Formula	Space group	Theory	Result
Ir6NiV	Fmmm	r²SCAN	interband contribution to ε2 at 3 eV 20; interband contribution to ε2 at 5 eV 7.8
CMgMn2Ru	P4/mmm	r²SCAN	interband contribution to ε2 at 0.5 eV 32; interband contribution to ε2 at 0.75 eV 27; interband contribution to ε2 at 1 eV 18; interband contribution to ε2 at 1.25 eV 23; interband contribution to ε2 at 1.5 eV 23; interband contribution to ε2 at 2 eV 15
Ag4GaLa2Zn3	P-4m2	r²SCAN	interband contribution to ε2 at 0.5 eV 138; interband contribution to ε2 at 0.75 eV 63; interband contribution to ε2 at 1 eV 41; interband contribution to ε2 at 1.25 eV 27; interband contribution to ε2 at 1.5 eV 22; interband contribution to ε2 at 2 eV 12
MoNb2Pd	P4/mmm	r²SCAN	interband contribution to ε2 at 3 eV 20; interband contribution to ε2 at 5 eV 15
GaInLaY	F-43m	r²SCAN	interband contribution to ε2 at 3 eV 11; interband contribution to ε2 at 5 eV 5.2
pyrochlore O7Rh2Y2	-	r²SCAN	interband contribution to ε2 at 3 eV 4.1; interband contribution to ε2 at 5 eV 5.9
RhSn2SrZn	P4/nmm	r²SCAN	interband contribution to ε2 at 0.5 eV 60; interband contribution to ε2 at 0.75 eV 36; interband contribution to ε2 at 1 eV 29; interband contribution to ε2 at 1.25 eV 21; interband contribution to ε2 at 1.5 eV 17; interband contribution to ε2 at 2 eV 20
Ga6HfNb	P4/mmm	r²SCAN	interband contribution to ε2 at 3 eV 33; interband contribution to ε2 at 5 eV 15
Fe4Ge2Ni	R-3m	r²SCAN	interband contribution to ε2 at 0.5 eV 30; interband contribution to ε2 at 0.75 eV 26; interband contribution to ε2 at 1 eV 30; interband contribution to ε2 at 1.25 eV 27; interband contribution to ε2 at 1.5 eV 24; interband contribution to ε2 at 2 eV 17
AuMgZn3	P2_1/m	r²SCAN	interband contribution to ε2 at 0.5 eV 125; interband contribution to ε2 at 0.75 eV 93; interband contribution to ε2 at 1 eV 58; interband contribution to ε2 at 1.25 eV 39; interband contribution to ε2 at 1.5 eV 30; interband contribution to ε2 at 2 eV 24
MgYZn	Pnma	r²SCAN	interband contribution to ε2 at 0.5 eV 57; interband contribution to ε2 at 0.75 eV 34; interband contribution to ε2 at 1 eV 25; interband contribution to ε2 at 1.25 eV 20; interband contribution to ε2 at 1.5 eV 17; interband contribution to ε2 at 2 eV 14
SrMg3	R-3m	r²SCAN	interband contribution to ε2 at 0.5 eV 78; interband contribution to ε2 at 0.75 eV 57; interband contribution to ε2 at 1 eV 37; interband contribution to ε2 at 1.25 eV 19; interband contribution to ε2 at 1.5 eV 11; interband contribution to ε2 at 2 eV 10
AgCuSe2	C2/m	r²SCAN	interband contribution to ε2 at 0.5 eV 0.77; interband contribution to ε2 at 0.75 eV 14; interband contribution to ε2 at 1 eV 45; interband contribution to ε2 at 1.25 eV 29; interband contribution to ε2 at 1.5 eV 18; interband contribution to ε2 at 2 eV 10
ScNiIn2	I4/mmm	r²SCAN	interband contribution to ε2 at 0.5 eV 72; interband contribution to ε2 at 0.75 eV 49; interband contribution to ε2 at 1 eV 30; interband contribution to ε2 at 1.25 eV 33; interband contribution to ε2 at 1.5 eV 31; interband contribution to ε2 at 2 eV 21
LaSnO	P4/nmm	r²SCAN	interband contribution to ε2 at 0.5 eV 5.6; interband contribution to ε2 at 0.75 eV 6.0; interband contribution to ε2 at 1 eV 4.9; interband contribution to ε2 at 1.25 eV 12; interband contribution to ε2 at 1.5 eV 23; interband contribution to ε2 at 2 eV 6.9
CoNi8	I4/mmm	r²SCAN	interband contribution to ε2 at 3 eV 11; interband contribution to ε2 at 5 eV 3.6
BCLaNi	P4/nmm	r²SCAN	interband contribution to ε2 at 3 eV 8.3; interband contribution to ε2 at 5 eV 6.5
CSi2V4	Pbam	r²SCAN	interband contribution to ε2 at 0.5 eV 49; interband contribution to ε2 at 0.75 eV 39; interband contribution to ε2 at 1 eV 33; interband contribution to ε2 at 1.25 eV 30; interband contribution to ε2 at 1.5 eV 27; interband contribution to ε2 at 2 eV 26
Ca2Ru2BP2	C2/m	r²SCAN	interband contribution to ε2 at 0.5 eV 19; interband contribution to ε2 at 0.75 eV 14; interband contribution to ε2 at 1 eV 12; interband contribution to ε2 at 1.25 eV 15; interband contribution to ε2 at 1.5 eV 14; interband contribution to ε2 at 2 eV 11
Ru2MnSi	P4/mmm	r²SCAN	interband contribution to ε2 at 3 eV 20; interband contribution to ε2 at 5 eV 11
In5MgY6	Cmmm	r²SCAN	interband contribution to ε2 at 3 eV 11; interband contribution to ε2 at 5 eV 5.0
GeNi	P4/nmm	r²SCAN	interband contribution to ε2 at 0.5 eV 19; interband contribution to ε2 at 0.75 eV 26; interband contribution to ε2 at 1 eV 29; interband contribution to ε2 at 1.25 eV 27; interband contribution to ε2 at 1.5 eV 23; interband contribution to ε2 at 2 eV 25
Au5HfMg4	P4/mmm	r²SCAN	interband contribution to ε2 at 3 eV 6.3; interband contribution to ε2 at 5 eV 4.6
RhSr	P6_3/mmc	r²SCAN	interband contribution to ε2 at 3 eV 9.4; interband contribution to ε2 at 5 eV 4.1